Calculated properties

formula; symmetry; case; theory; remark; result
Br⁺ fragment ion production via e⁻ + NBr₃ → NBr₂ + Br⁺ + 2e⁻ in the gas phase; -; -; B2GP-PLYP-D3(BJ)//ωB97X-D3(BJ); not checked against measurements; reaction threshold energy from thermochemistry at 0 K 12.84 eV
TiSi2; Cmcm; Co on Si's site, the 4c Si site whose nearest neighbor is Si at 2.38 Å; PBEsol; not checked against measurements; "ΔEf relative to the most stable Co site (Ti-rich limit set by E_f = 0 for a native defect) 0.85 eV; ΔEf relative to the most stable Co site (Si-rich limit set by E_f = 0 for a native defect) 1.70 eV; formation energy relative to the most stable Co site, at the midpoint of the chemical potential range 0.85 eV"